{"compound": "tetragonal La-Sc-Pt-Ga compound La2ScPt4Ga3", "space_group": "P-4m2", "system": "neutral antisite Sc on the Pt sublattice (site 2 of 3), 30-atom cell, chemical potentials of the pure elements", "method": "MACE-MPA-0 (machine-learned potential)", "formation energy [eV]": 0.72}
{"compound": "rhombohedral Ba-Pt-Al compound Ba2Pt2Al", "space_group": "R-3m", "system": "(10-10) face, 7.5 Å slab", "method": "DFT-PBEsol", "mean distance to the nearest neighbour [Å]": 2.704, "distance between the film's outermost nuclei [Å]": 8.573, "shortest distance between two atoms [Å]": 2.437}
{"compound": "full-Heusler FeCo2Ge", "system": "substitutional Cr on the Co site, site fraction 1/16", "method": "PBEsol+DMFT", "largest lasting moment of a d shell in the paramagnet [μB]": 2.582, "largest instantaneous moment of a d shell [μB]": 2.767}
{"compound": "wurtz-stannite Ag2CdSiS4", "system": "substitutional Sb on the Si site, site fraction 1/4", "method": "EV93", "net spin moment of the cell [μB]": 0.995, "largest spin moment on one atom [μB]": 0.174}
{"compound": "trigonal Mo3SnS7Te", "space_group": "P3m1", "method": "rVV10", "bulk modulus [GPa]": 51}
{"compound": "Mg2NbIr", "space_group": "F-43m", "method": "DFT-PBEsol", "lowest optical phonon at the zone centre (negative if imaginary) [cm⁻¹]": 141.5}
{"compound": "tetragonal Mo-Ru-Al compound Mo2RuAl5", "space_group": "P4/mmm", "system": "substitutional Fe on the Ru site, site fraction 1/4", "method": "LDA+SOC", "density of states within about 0.4 eV of the Fermi level [states/eV per atom]": 0.684, "largest spin moment on one atom [μB]": 1.729, "largest orbital moment on one atom, in size [μB]": 0.030}
{"compound": "gold copper silicide Au2Cu8Si", "system": "(100)-oriented film, ~13 Å thick, indexed on the ordered crystal's axes", "method": "WC", "density of states within about 0.2 eV of the Fermi level [states/eV per atom]": 0.273}